| formula | symmetry | case | method | remark | defect formation energy [eV] | experiment |
|---|---|---|---|---|---|---|
| ordered Ge0.5Si0.5O2 | C222_1 | neutral O vacancy (V_O) (site 1 of 2), relative to the pure elements, supercell of 24 atoms | SevenNet-0 (machine-learned potential) | - | 4.3 | - |
| niobium phosphide (NbP) | I4_1md | neutral Nb vacancy (V_Nb), supercell size: 36 atoms, chemical potential limit: P-rich | MACE-MPA-0 (machine-learned potential) | - | 1.1 | - |
| Be-Ti compound Be3Ti | C2/m | neutral Be vacancy (V_Be) (site 2 of 3), supercell size: 36 atoms, chemical potential limit: Be-rich | r2SCAN+rVV10 | doubtful: it includes the strain energy of another functional's geometry | 1.6 | - |
| ordered AlAs0.5P0.5 | P-4m2 | neutral As-on-P antisite (As_P), relative to the pure elements, supercell of 32 atoms | DFT-PBE | - | 0.3 | - |
| scandium gallium nitride (ScGa2N3) | P3m1 | neutral interstitial Li (Li_i), relative to the pure elements, supercell of 48 atoms | DFT (r2SCAN) | - | 1.9 | - |
| MoGeSi | I4mm | neutral Ge-on-Si antisite, 27-atom cell, from the pure elements | DFT-PBE | - | 0.5 | - |
| As1 Ga1 In1 N1 | P3m1 | neutral N vacancy (V_N), relative to the pure elements, supercell of 36 atoms | SevenNet-0 (machine-learned potential) | - | 0.3 | - |
| pseudocubic CdIn2Se4 | - | neutral In-on-Cd antisite (In_Cd), relative to the pure elements, supercell of 28 atoms | DFT-PBEsol | - | 0.7 | - |
| cadmium zinc sulfide (Cd2ZnS3) | Imm2 | neutral Cd vacancy (V_Cd), relative to the pure elements, supercell of 30 atoms | DFT (r2SCAN) | - | 4.5 | - |
| Sb2SeTe2 | R3m | neutral Sb-on-Te antisite (3-fold site), 35-atom cell, from the pure elements | PET-OMat-S+D3(BJ) (machine-learned potential) | - | 0.4 | - |
| NbMoReS6 | - | neutral S vacancy (next to 1 Mo and 2 Re) in a sheet, 27-atom cell, from the pure elements | DFT (r2SCAN) | - | 2.9 | - |
| molybdenum chromium carbide (MoCrC2) | P6_3/mmc | neutral Cr vacancy (V_Cr), relative to the pure elements, supercell of 32 atoms | SevenNet-0 (machine-learned potential) | - | 3.2 | - |
| Ge1 O8 Si1 Sn2 | C2 | neutral Si-on-Sn antisite (Si_Sn), relative to the pure elements, supercell of 24 atoms | LAK | doubtful: it includes the strain energy of another functional's geometry | -4.1 | - |
| Br1 Cs2 I5 Sn1 | I4mm | neutral I vacancy (V_I) (site 2 of 2), relative to the pure elements, supercell of 36 atoms | DFT-PBEsol | doubtful | 0.8 | - |
| indium gallium aluminum phosphide (In2Ga2AlP5) | Cm | neutral In-on-Ga antisite (In_Ga) (site 1 of 2), relative to the pure elements, supercell of 30 atoms | SCAN | doubtful: it includes the strain energy of another functional's geometry | 0.2 | - |
| Li | Im-3m | neutral Li vacancy, 54-atom cell, from the pure elements | PET-OMAD-S (machine-learned potential) | - | 0.4 | Li (Im-3m): vacancy formation energy = 0.48 eV (high end of differing experimental values) |
| hexagonal ReB2 | - | neutral B-on-Re antisite (B_Re), supercell size: 54 atoms, chemical potential limit: Re-rich | SevenNet-0 (machine-learned potential) | - | 5.7 | - |
| CdZn5O6 | R3 | neutral Zn vacancy (site 3 of 3), 24-atom cell, from the pure elements | PBEsol+D3(BJ) | - | 6.1 | - |
| tetragonal WSi2 | I4/mmm | neutral Si-on-W antisite (Si_W), supercell size: 27 atoms, chemical potential limit: Si-rich | PET-MAD-S 1.6 (machine-learned potential) | - | 3.7 | - |
| magnesium cadmium zinc sulfide (MgCdZn2S4) | P3m1 | neutral Zn-on-Cd antisite (Zn_Cd), relative to the pure elements, supercell of 32 atoms | MACE-MPA-0 (machine-learned potential) | - | -0.4 | - |
| Al4 As5 Ga4 P3 | Pm | neutral Ga vacancy (V_Ga) (site 4 of 4), relative to the pure elements, supercell of 32 atoms | DFT (r2SCAN) | doubtful: it includes the strain energy of another functional's geometry | 4.4 | - |
| Na-Mg-Sn compound Na2MgSn | P6_3/mmc | neutral Mg vacancy (V_Mg), +1.5% biaxial (0001) strain, 32-atom supercell, elemental reference states | TPSS | doubtful: it includes the strain energy of another functional's geometry | 1.0 | - |
| cadmium hafnium oxide (CdHfO3) | Cm | neutral interstitial H (H_i), relative to the pure elements, supercell of 30 atoms | DFT (LDA) | doubtful: it includes the strain energy of another functional's geometry | 0.7 | - |
| S5 Se1 Sn3 | P3m1 | neutral S vacancy (V_S) (site 1 of 5), relative to the pure elements, supercell of 36 atoms | SevenNet-l3i5+D3(BJ) (machine-learned potential) | - | 1.7 | - |
| iron oxide (Fe2O3) | R-3c | neutral interstitial H (H_i), supercell size: 40 atoms, chemical potential limit: Fe-rich | DFT-PBE | - | 0.9 | - |
| rutile SnO2 | P42/mnm | neutral O interstitial, under +3% of biaxial strain in the (001) plane, 24-atom cell, O-rich | DFT (r2SCAN) | doubtful: it includes the strain energy of another functional's geometry | 2.1 | - |
| lithium zinc silicide (Li2ZnSi3) | Cm | neutral Li-on-Si antisite (Li_Si) (next to 3 Li and 4 Si), relative to the pure elements, supercell of 24 atoms | PW91 | doubtful: it includes the strain energy of another functional's geometry | 0.2 | - |
| InGa2N3 | P3m1 | neutral Ga-on-In antisite (site 1 of 2), 36-atom cell, from the pure elements | DFT (LDA) | doubtful: it includes the strain energy of another functional's geometry | -1.3 | - |
| ordered Mg0.25Zn0.75F2 | Immm | neutral F vacancy (V_F) (site 2 of 3), relative to the pure elements, supercell of 36 atoms | SevenNet-0 (machine-learned potential) | - | 4.2 | - |
| GeSb2Se4 | R-3m | neutral Ge-on-Se antisite (next to 3 Ge and 3 Se), 28-atom cell, from the pure elements | r2SCAN+rVV10 | doubtful: it includes the strain energy of another functional's geometry | 0.0 | - |
| B2 TiRu | Pm-3m | neutral Ti vacancy, 32-atom cell, Ru-rich | PET-MAD-S 1.6 (machine-learned potential) | - | 2.1 | - |
| Ge2 Sb1 Sc1 Te5 | P3m1 | neutral Sb vacancy (V_Sb), relative to the pure elements, supercell of 36 atoms | rVV10 | - | 1.1 | - |